When Ti3CuO (titanium copper oxide) in Cmcm is calculated with r2SCAN, the unscreened plasma energy ħω_pl is 2.9 eV, the root mean square electron velocity on the Fermi surface is 0.23 ×10⁶ m/s, the Allen–Dynes logarithmically averaged phonon energy is 17 meV, the α²F(ω)/ω-weighted RMS phonon energy is 24 meV, the Eliashberg function moment 2∫ω α²F(ω) dω is 330 meV² and the λ-weighted median phonon energy is 20 meV.
We ran PBEsol + spin-orbit coupling on Re3N (rhenium nitride) in P-6m2 and found that its electrical resistivity along the a axis at 300 K is 17 μΩ cm and its c-axis resistivity at 300 K is 11 μΩ cm.
We ran PBEsol on HfMn6Ge6 (hafnium manganese germanide) in P6/mmm and found that its plasma energy ħω_p per spin is 1.3 eV, its DOS at EF per spin channel is 0.17 per eV per atom, its EPC constant λ (each spin) is 0.24 and its transport e-ph coupling strength for each spin direction is 0.24.
When n-type conduction in K2LiAlP2 (potassium lithium aluminum phosphide) in Ibam is calculated with r2SCAN + spin-orbit coupling, the Seebeck coefficient at 300 K and a carrier concentration of 1e+18 cm⁻³ is -482 μV K⁻¹, the Seebeck coefficient at 300 K and a carrier concentration of 1e+19 cm⁻³ is -287 μV K⁻¹, the Seebeck coefficient at 300 K and a carrier concentration of 1e+20 cm⁻³ is -117 μV K⁻¹ and the Seebeck coefficient at 300 K and a carrier concentration of 1e+21 cm⁻³ is -61 μV K⁻¹.
When the Zr-Pd compound ZrPd2 in I4/mmm is calculated with r2SCAN, the λe-ph is 0.30, the proportion of the total e-ph coupling strength λ carried by the three lowest-lying branches is 49 %, the Tc is 0.00 K, the anisotropic superconducting transition temperature is 0.00 K, the phonon-enhanced Sommerfeld coefficient is 5.3 mJ/(K² mol of formula units) and the sum of the spin-up and spin-down DOS at the Fermi energy is 0.58 per eV per atom.
We ran r2SCAN + spin-orbit coupling on electrons in La4O4Se3 in Amm2 and found that its Seebeck coefficient at 900 K and a carrier concentration of 1e+18 cm⁻³ is -659 μV K⁻¹, its Seebeck coefficient at 900 K and a carrier concentration of 1e+19 cm⁻³ is -461 μV K⁻¹, its Seebeck coefficient at 900 K and a carrier concentration of 1e+20 cm⁻³ is -269 μV K⁻¹ and its Seebeck coefficient at 900 K and a carrier concentration of 1e+21 cm⁻³ is -96 μV K⁻¹.
We ran r2SCAN + spin-orbit coupling on BaAg2O4 in I41/a (remark: The undoped crystal's own electrons and holes change the coefficient by 10 μV/K or more up to 10¹⁹ per cm³ at 900 K, and the second set's often at heavier doping and lower temperature too. Those values hang on the gap, and on giving electrons and holes the same relaxation time. r2SCAN usually makes a gap too narrow. HSE06 gives these bands a gap of 2.45 eV; The holes are so heavy that they may hop rather than move in bands, which the calculation assumes) and found that its S (undoped, 600 K) is 259 μV K⁻¹ and its S (undoped, 900 K) is 149 μV K⁻¹.
We ran PBEsol + spin-orbit coupling on the La-Sn compound La3Sn7 in Cmmm and found that its resistivity ρ at 300 K is 55 μΩ cm.
We ran r2SCAN on La2SiO4(CN2) in P2_1/c and found that its largest phonon frequency in the Brillouin zone is 2098 cm-1, its highest LO phonon frequency at Γ is 2098 cm-1, its average phonon frequency is 465 cm-1, its Debye characteristic temperature from the first moment of the phonon spectrum is 892 K, its max. phononic bandgap width is 730 cm-1 and its ZPE is 86.5 meV per atom.
We ran r2SCAN+U on marinite Li2Mn(SO4)2 and found that its square root of the per-axis mean-square displacement (MSD) of Li at 0 K is 0.087 angstrom, its square root of the per-axis mean-square displacement (MSD) of Mn at 0 K is 0.047 angstrom, its square root of the per-axis mean-square displacement (MSD) of S at 0 K is 0.043 angstrom and its square root of the per-axis mean-square displacement (MSD) of O at 0 K is 0.064 angstrom.
We ran r2SCAN + spin-orbit coupling on n-type conduction in Zn2Ta2O7 (zinc tantalum oxide) in C2/c and found that its Seebeck coefficient at 600 K and a carrier concentration of 1e+18 cm⁻³ is -679 μV K⁻¹, its Seebeck coefficient at 600 K and a carrier concentration of 1e+19 cm⁻³ is -481 μV K⁻¹, its Seebeck coefficient at 600 K and a carrier concentration of 1e+20 cm⁻³ is -285 μV K⁻¹ and its Seebeck coefficient at 600 K and a carrier concentration of 1e+21 cm⁻³ is -106 μV K⁻¹.
When p-type conduction in BaAg2Se2 (barium silver selenide) in P-3m1 is calculated with r2SCAN + spin-orbit coupling (remark: The undoped crystal's own electrons and holes change the coefficient by 10 μV/K or more up to 10¹⁸ per cm³ at 900 K, and the second set's often at heavier doping and lower temperature too. Those values hang on the gap, and on giving electrons and holes the same relaxation time. r2SCAN usually makes a gap too narrow. HSE06 gives these bands a gap of 1.50 eV), the Seebeck coefficient at 600 K and a carrier concentration of 1e+18 cm⁻³ is 601 μV K⁻¹, the Seebeck coefficient at 600 K and a carrier concentration of 1e+19 cm⁻³ is 407 μV K⁻¹, the Seebeck coefficient at 600 K and a carrier concentration of 1e+20 cm⁻³ is 235 μV K⁻¹ and the Seebeck coefficient at 600 K and a carrier concentration of 1e+21 cm⁻³ is 118 μV K⁻¹.